Relaxed structures from a DFT study of Cd on Bi's site in BiSbTe3 (P2/m)

They can include metastable forms and reference structures, such as a clean host or a free molecule. Learned potentials proposed many of the starting structures, and made any amorphous part.

A periodic cell (Bi9CdSb10Te30, charge -1), relaxed in r2SCAN+rVV10:
50
Lattice="-7.5259 8.6777 0.0044 5.0161 4.3389 10.3884 2.5098 8.6777 -10.3928" pbc="T T T"
Sb 1.307 10.85 -8.405
Bi -2.516 13.052 -8.361
Te 0.11 8.671 -6.72
Te 3.751 10.815 -6.708
Te 0.092 13.001 -6.711
Te -3.762 15.241 -6.74
Te -1.224 6.504 -3.756
Te -1.233 10.843 -3.758
Te 2.418 8.695 -3.699
Te -5.109 13.033 -3.699
Te 2.436 13.009 -3.686
Te -1.221 15.149 -3.72
Sb 1.237 6.489 -2.01
Bi -2.524 8.671 -2.02
Sb -6.306 10.838 -2.018
Sb 1.247 10.844 -2.005
Bi -2.534 12.953 -1.992
Bi 5.066 13.006 -1.995
Sb 1.261 15.158 -1.999
Bi -2.498 17.323 -2.038
Te 0.01 4.333 -0.035
Te -3.821 6.569 0.02
Te -7.479 8.676 0.014
Te 0.002 8.67 -0.011
Te -3.798 10.785 0.032
Te 3.75 10.843 -0.014
Te 0.01 13.026 -0.018
Te -3.758 15.181 -0.005
Te 3.762 15.184 -0.017
Te 0.002 17.35 -0.002
Bi 2.476 4.323 2.027
Sb -1.261 6.527 1.987
Bi 2.503 8.683 2.027
Sb -1.251 10.824 1.979
Sb 6.325 10.863 1.978
Bi 2.508 13.029 2.015
Sb -1.246 15.182 1.999
Cd -5.008 8.704 2.112
Te -2.46 8.668 3.586
Te 1.2 6.504 3.743
Te 5.116 8.666 3.679
Te 1.225 10.846 3.744
Te -2.43 12.97 3.679
Te 1.216 15.195 3.751
Te 3.779 6.517 6.636
Te -3.722 10.838 6.633
Te -0.091 8.693 6.697
Te -0.09 13.026 6.682
Bi 2.474 8.701 8.382
Sb -1.267 10.837 8.393

A periodic cell (Bi9CdSb10Te30, charge +1), relaxed in r2SCAN+rVV10:
50
Lattice="-7.5259 8.6777 0.0044 5.0161 4.3389 10.3884 2.5098 8.6777 -10.3928" pbc="T T T"
Sb 1.257 10.731 -8.404
Bi -2.403 13.018 -8.449
Te -0.06 8.682 -6.685
Te 3.697 9.988 -6.711
Te 0.127 12.979 -6.701
Te -3.825 15.787 -6.6
Te -1.192 6.505 -3.761
Te -1.218 10.872 -3.766
Te -1.231 15.225 -3.778
Te 2.409 13.01 -3.669
Te -5.11 13.089 -3.718
Te 2.344 8.727 -3.534
Bi -2.469 8.686 -2.07
Bi -2.519 13.018 -2.076
Bi 5.106 12.971 -2.058
Sb -6.291 10.835 -2.036
Sb 1.195 15.194 -1.976
Bi -2.487 17.383 -2.046
Sb 1.194 6.463 -1.923
Sb 1.213 10.901 -1.914
Te -3.768 6.497 -0.055
Te -3.755 10.851 -0.051
Te -0.012 4.259 -0.027
Te -0.003 8.667 0.019
Te 3.744 10.902 0.028
Te -0.059 13.106 0.007
Te 3.711 6.445 0.103
Te 3.709 15.26 0.08
Te -0.019 17.369 0.067
Cd -4.649 8.657 1.662
Bi 2.597 4.376 1.915
Sb -1.161 6.491 2.02
Sb -1.237 10.838 2.007
Sb 6.232 10.974 2.024
Bi 2.381 13.031 2.045
Bi 2.492 8.727 2.075
Sb -1.189 15.266 2.071
Te -2.419 8.643 3.578
Te 5.123 8.748 3.732
Te -2.457 12.959 3.696
Te 1.238 6.471 3.757
Te 1.167 10.849 3.799
Te 1.212 15.267 3.801
Te 3.826 6.478 6.563
Te -3.745 10.819 6.619
Te -0.098 8.684 6.693
Te -0.086 12.98 6.677
Bi 2.547 8.63 8.278
Sb -1.198 10.833 8.411
Te -2.48 13.021 10.349

A periodic cell (Bi19CdSb20Te60, charge -1), relaxed in r2SCAN+rVV10:
100
Lattice="10.0357 4.3389 -10.3972 -2.5098 13.0166 10.3928 12.5419 4.3389 10.384" pbc="T T T"
Te 7.608 4.344 -6.704
Te 11.243 6.469 -6.714
Te 13.862 6.51 -3.767
Te 9.969 4.335 -3.704
Te 6.327 6.478 -3.746
Te 9.963 8.674 -3.699
Bi 5 4.295 -1.986
Sb 8.755 6.495 -2.003
Sb 16.309 6.521 -2.008
Bi 12.552 8.692 -2.046
Sb 8.77 10.836 -2.006
Te 3.723 2.115 0.026
Te 7.528 4.339 -0.014
Te 3.758 6.507 -0.008
Te 11.288 6.506 0
Te 7.521 8.67 0
Te 15.05 8.68 -0.003
Te 11.286 10.842 -0.005
Te 7.521 13.011 -0.004
Bi 2.486 4.307 2.038
Bi 10.014 4.333 2.022
Sb 6.274 6.493 1.991
Sb 13.806 6.511 1.981
Bi 2.491 8.669 2.03
Bi 10.018 8.681 2.027
Bi 17.559 8.678 2.016
Sb 6.282 10.848 1.992
Sb 21.374 10.841 1.991
Sb 13.806 10.86 1.984
Bi 10.012 13.047 2.028
Bi 17.548 13.017 2.02
Sb 6.327 15.195 2
Sb 13.784 15.212 1.987
Cd 10.027 17.36 2.105
Te 12.553 17.356 3.603
Te 5.075 4.326 3.693
Te 8.706 6.505 3.75
Te 16.243 6.515 3.743
Te 5.079 8.672 3.686
Te 12.609 8.683 3.682
Te 8.711 10.859 3.747
Te 16.238 10.851 3.746
Te 5.091 13.024 3.684
Te 12.603 13.034 3.686
Te 20.139 13.014 3.675
Te 8.736 15.229 3.679
Te 16.228 15.19 3.74
Te 1.183 6.502 3.752
Te 3.816 6.524 6.648
Te 11.357 6.496 6.639
Te 3.818 10.843 6.642
Te 11.351 10.842 6.623
Te 3.819 15.178 6.641
Te 11.352 15.188 6.624
Te 18.878 15.173 6.623
Te 7.476 4.334 6.716
Te -0.073 8.679 6.717
Te 7.454 8.668 6.69
Te 14.981 8.666 6.702
Te 7.455 13.011 6.691
Te 14.984 13.014 6.688
Te 14.979 17.355 6.689
Bi 10.043 13.02 8.349
Bi 17.568 17.353 8.346
Bi 10.09 4.338 8.403
Sb 6.256 6.508 8.399
Sb 13.785 6.494 8.41
Bi 2.495 8.713 8.406
Bi 10.041 8.671 8.352
Sb 6.254 10.844 8.387
Sb 13.784 10.841 8.385
Sb -1.263 10.853 8.422
Bi 2.505 13.014 8.375
Bi 17.571 12.997 8.351
Sb 6.256 15.185 8.383
Sb 13.784 15.189 8.383
Bi 10.048 17.369 8.35
Te 8.773 6.51 10.379
Te 5.017 8.675 10.385
Te 12.54 8.681 10.376
Te 8.777 10.846 10.382
Te 1.217 10.901 10.418
Te -2.446 13.017 10.42
Te 5.018 13.014 10.381
Te 12.538 13.017 10.38
Te 8.777 15.185 10.384
Te 16.301 15.183 10.383
Te 12.538 17.353 10.388
Te 16.296 19.522 10.376
Sb 11.296 10.844 12.385
Bi 7.507 13.016 12.416
Sb 3.744 15.156 12.391
Sb 11.297 15.188 12.372
Bi 15.047 17.356 12.412
Te 10.096 13.018 14.075
Te 6.191 15.182 14.139
Te 13.727 15.189 14.136
Te 10.096 17.357 14.072
Te 8.85 15.185 17.035
Te 12.47 17.351 17.085

A periodic cell (Bi9CdSb10Te30, charge -1), relaxed in HSE06:
50
Lattice="-7.5259 8.6777 0.0044 5.0161 4.3389 10.3884 2.5098 8.6777 -10.3928" pbc="T T T"
Sb 1.311 10.862 -8.41
Bi -2.518 13.059 -8.374
Te 0.111 8.678 -6.754
Te -3.79 15.227 -6.76
Te 3.728 10.835 -6.734
Te 0.092 13.013 -6.743
Te -1.212 6.502 -3.72
Te 2.421 8.686 -3.674
Te -1.22 10.836 -3.719
Te -5.109 13.023 -3.657
Te 2.427 13.007 -3.657
Te -1.212 15.151 -3.694
Sb 1.233 6.483 -2.003
Bi -2.518 8.667 -2.007
Sb -6.309 10.831 -2.006
Sb 1.252 10.835 -1.999
Bi -2.522 12.956 -1.981
Bi 5.073 13.002 -1.984
Sb 1.251 15.144 -1.99
Bi -2.493 17.318 -2.025
Te 0.014 4.331 -0.038
Te -3.81 6.555 0.013
Te -7.489 8.673 0.007
Te 0 8.669 -0.01
Te -3.786 10.792 0.025
Te 3.744 10.845 -0.016
Te 0.012 13.027 -0.02
Te -3.758 15.185 -0.008
Te 3.76 15.179 -0.026
Te 0 17.349 -0.005
Bi 2.47 4.322 2.013
Sb -1.258 6.54 1.979
Bi 2.498 8.689 2.014
Sb -1.256 10.83 1.973
Sb 6.332 10.87 1.966
Bi 2.502 13.031 2.002
Sb -1.241 15.192 1.989
Cd -5.009 8.706 2.107
Te -2.441 8.674 3.569
Te 5.114 8.668 3.642
Te -2.436 12.981 3.645
Te 1.185 6.508 3.704
Te 1.212 10.849 3.706
Te 1.203 15.198 3.711
Te 3.797 6.513 6.679
Te -0.089 8.686 6.737
Te -3.71 10.833 6.674
Te -0.091 13.017 6.72
Bi 2.481 8.697 8.393
Sb -1.267 10.83 8.402

A periodic cell (Bi9CdSb10Te30, net moment 1 μB), relaxed in HSE06:
50
Lattice="-7.5259 8.6777 0.0044 5.0161 4.3389 10.3884 2.5098 8.6777 -10.3928" pbc="T T T"
Sb 1.297 10.854 -8.404
Bi -2.527 13.045 -8.36
Te 0.111 8.666 -6.74
Te 3.722 10.814 -6.737
Te 0.088 13.004 -6.727
Te -3.808 15.203 -6.749
Te -1.209 6.498 -3.741
Te 2.418 8.671 -3.698
Te -1.219 10.832 -3.74
Te -5.12 12.999 -3.669
Te 2.422 12.997 -3.682
Te -1.215 15.146 -3.721
Sb 1.235 6.468 -2.017
Bi -2.513 8.661 -2.027
Sb -6.307 10.819 -2.01
Sb 1.255 10.822 -2.018
Bi -2.518 12.948 -1.993
Bi 5.072 12.996 -1.994
Sb 1.25 15.129 -2.007
Bi -2.492 17.308 -2.045
Te 0.011 4.32 -0.037
Te -3.822 6.559 0.035
Te -0.007 8.66 -0.013
Te -3.784 10.788 0.026
Te 3.737 10.829 -0.024
Te 0.011 13.015 -0.028
Te -3.76 15.179 -0.016
Te 3.748 15.169 -0.034
Te 0 17.343 -0.012
Bi 2.467 4.314 2.014
Sb -1.263 6.54 1.994
Bi 2.492 8.677 2.025
Sb -1.256 10.83 1.986
Sb 6.324 10.864 1.964
Bi 2.499 13.019 2.01
Sb -1.25 15.187 1.996
Cd -4.989 8.683 2.134
Te -2.423 8.67 3.599
Te 1.18 6.488 3.72
Te 5.11 8.654 3.655
Te 1.206 10.837 3.724
Te -2.439 12.977 3.662
Te 1.191 15.176 3.728
Te -3.705 10.831 6.648
Te 3.795 6.519 6.666
Te -0.081 8.684 6.725
Te -0.097 13.014 6.7
Bi 2.487 8.692 8.386
Sb -1.273 10.823 8.389
Te -2.495 12.996 10.39

A periodic cell (Bi9CdSb10Te30, charge +1), relaxed in HSE06:
50
Lattice="-7.5259 8.6777 0.0044 5.0161 4.3389 10.3884 2.5098 8.6777 -10.3928" pbc="T T T"
Bi -2.37 12.987 -8.482
Sb 1.247 10.708 -8.411
Te -0.074 8.678 -6.718
Te 3.659 9.937 -6.712
Te 0.139 12.97 -6.735
Te -3.884 15.817 -6.616
Te -1.183 6.505 -3.74
Te -1.212 10.862 -3.74
Te -5.124 13.068 -3.673
Te -1.223 15.236 -3.745
Te 2.388 13.017 -3.62
Te 2.355 8.718 -3.521
Bi -2.464 8.684 -2.064
Bi -2.512 13.011 -2.079
Bi 5.118 12.959 -2.054
Sb -6.293 10.832 -2.013
Sb 1.184 15.187 -1.973
Bi -2.474 17.398 -2.042
Sb 1.191 6.46 -1.925
Sb 1.223 10.886 -1.921
Te -3.786 6.499 -0.058
Te -3.752 10.859 -0.054
Te -0.011 4.255 -0.031
Te -0.005 8.665 0.019
Te 3.735 10.897 0.024
Te -0.056 13.108 0.005
Te 3.704 6.452 0.096
Te 3.711 15.26 0.081
Te -0.021 17.365 0.077
Cd -4.643 8.672 1.656
Bi 2.631 4.413 1.89
Sb -1.156 6.5 2.03
Sb -1.239 10.848 2.022
Sb 6.215 10.979 2.019
Bi 2.373 13.026 2.031
Bi 2.492 8.743 2.063
Sb -1.177 15.282 2.061
Te -2.41 8.646 3.553
Te 1.24 6.49 3.719
Te 5.12 8.753 3.708
Te -2.445 12.972 3.681
Te 1.163 10.854 3.771
Te 1.211 15.258 3.759
Te 3.833 6.471 6.595
Te -3.735 10.819 6.649
Te -0.091 8.693 6.732
Te -0.095 12.974 6.706
Bi 2.564 8.636 8.283
Sb -1.181 10.829 8.417
Te -2.501 13.023 10.351

A periodic cell (Bi9CdSb10Te30, charge -1), relaxed in DD-RSH-CAM:
50
Lattice="-7.5259 8.6777 0.0044 5.0161 4.3389 10.3884 2.5098 8.6777 -10.3928" pbc="T T T"
Sb 1.312 10.859 -8.406
Bi -2.517 13.057 -8.363
Te 0.111 8.676 -6.727
Te 3.732 10.841 -6.698
Te 0.093 13.008 -6.714
Te -3.789 15.219 -6.724
Te -1.216 6.501 -3.753
Te -1.224 10.838 -3.753
Te 2.42 8.688 -3.701
Te -5.11 13.028 -3.687
Te 2.426 13.009 -3.685
Te -1.214 15.15 -3.725
Sb 1.232 6.486 -2.007
Bi -2.519 8.667 -2.018
Sb -6.31 10.836 -2.013
Sb 1.25 10.838 -2.003
Bi -2.524 12.959 -1.994
Bi 5.066 13.003 -1.997
Sb 1.251 15.148 -1.994
Bi -2.494 17.319 -2.035
Te 0.013 4.332 -0.038
Te -3.812 6.554 0.012
Te -7.491 8.673 0.005
Te 0 8.669 -0.01
Te -3.787 10.795 0.024
Te 3.746 10.844 -0.015
Te 0.01 13.025 -0.02
Te -3.758 15.184 -0.007
Te 3.761 15.182 -0.024
Te 0.002 17.349 -0.003
Bi 2.472 4.324 2.023
Sb -1.255 6.535 1.984
Bi 2.499 8.687 2.025
Sb -1.252 10.829 1.976
Sb 6.332 10.866 1.971
Bi 2.504 13.031 2.012
Sb -1.24 15.189 1.993
Cd -5.009 8.704 2.118
Te -2.431 8.673 3.598
Te 1.191 6.508 3.739
Te 5.115 8.667 3.67
Te 1.217 10.849 3.739
Te -2.435 12.977 3.673
Te 1.208 15.199 3.745
Te 3.79 6.513 6.645
Te -3.716 10.834 6.639
Te -0.089 8.686 6.708
Te -0.093 13.022 6.692
Bi 2.48 8.695 8.381
Sb -1.268 10.831 8.396

A periodic cell (Bi9CdSb10Te30, net moment 1 μB), relaxed in DD-RSH-CAM:
50
Lattice="-7.5259 8.6777 0.0044 5.0161 4.3389 10.3884 2.5098 8.6777 -10.3928" pbc="T T T"
Sb 1.298 10.851 -8.4
Bi -2.525 13.043 -8.35
Te 0.11 8.663 -6.715
Te 3.726 10.822 -6.701
Te 0.087 13 -6.701
Te -3.806 15.194 -6.715
Te -1.214 6.498 -3.773
Te -1.224 10.834 -3.771
Te -1.219 15.146 -3.75
Te 2.419 8.673 -3.723
Te -5.118 13.004 -3.696
Te 2.424 12.999 -3.709
Bi -2.493 17.31 -2.054
Sb 1.235 6.47 -2.021
Bi -2.514 8.66 -2.037
Sb -6.309 10.824 -2.017
Sb 1.253 10.825 -2.023
Bi -2.52 12.951 -2.005
Bi 5.065 12.997 -2.006
Sb 1.25 15.134 -2.013
Te 0.011 4.321 -0.036
Te -3.824 6.556 0.035
Te -0.007 8.66 -0.013
Te -3.784 10.791 0.025
Te 3.739 10.828 -0.022
Te 0.01 13.014 -0.028
Te -3.76 15.178 -0.015
Te 3.748 15.172 -0.032
Te 0.001 17.342 -0.01
Bi 2.469 4.316 2.024
Sb -1.261 6.535 2
Bi 2.492 8.675 2.035
Sb -1.253 10.828 1.991
Sb 6.325 10.861 1.97
Bi 2.501 13.018 2.02
Sb -1.249 15.184 2.001
Cd -4.99 8.682 2.145
Te -2.414 8.668 3.627
Te 5.11 8.654 3.68
Te -2.44 12.975 3.688
Te 1.188 6.488 3.754
Te 1.213 10.837 3.756
Te 1.197 15.176 3.759
Te 3.787 6.519 6.634
Te -3.713 10.832 6.615
Te -0.079 8.684 6.698
Te -0.097 13.018 6.675
Bi 2.487 8.691 8.375
Sb -1.275 10.824 8.382
Te -2.496 12.996 10.387

A periodic cell (Bi9CdSb10Te30, charge +1), relaxed in DD-RSH-CAM:
50
Lattice="-7.5259 8.6777 0.0044 5.0161 4.3389 10.3884 2.5098 8.6777 -10.3928" pbc="T T T"
Bi -2.387 13.008 -8.457
Sb 1.249 10.718 -8.404
Te -0.065 8.677 -6.695
Te 3.664 9.946 -6.69
Te 0.137 12.972 -6.712
Te -3.861 15.799 -6.579
Te -1.187 6.504 -3.763
Te -1.218 10.866 -3.768
Te -1.226 15.238 -3.776
Te -5.123 13.079 -3.703
Te 2.39 13.014 -3.647
Te 2.347 8.723 -3.54
Bi -2.469 8.684 -2.077
Bi -2.514 13.02 -2.091
Bi 5.108 12.966 -2.068
Bi -2.482 17.392 -2.051
Sb -6.292 10.833 -2.028
Sb 1.188 15.193 -1.979
Sb 1.192 6.463 -1.927
Sb 1.216 10.889 -1.921
Te -3.774 6.489 -0.065
Te -3.747 10.863 -0.061
Te -0.012 4.258 -0.029
Te -0.004 8.666 0.02
Te 3.74 10.899 0.025
Te -0.056 13.108 0.006
Te 3.706 6.453 0.099
Te 3.71 15.26 0.082
Te -0.021 17.363 0.073
Cd -4.65 8.666 1.662
Bi 2.615 4.393 1.91
Sb -1.157 6.496 2.033
Sb -1.236 10.847 2.024
Sb 6.226 10.975 2.028
Bi 2.382 13.031 2.046
Bi 2.495 8.736 2.077
Sb -1.184 15.272 2.071
Te -2.407 8.645 3.573
Te 1.247 6.481 3.75
Te 5.126 8.75 3.731
Te -2.451 12.965 3.705
Te 1.169 10.853 3.798
Te 1.215 15.262 3.791
Te 3.833 6.472 6.56
Te -3.735 10.819 6.624
Te -0.092 8.691 6.705
Te -0.098 12.979 6.679
Bi 2.555 8.629 8.272
Sb -1.19 10.831 8.409
Te -2.493 13.022 10.348
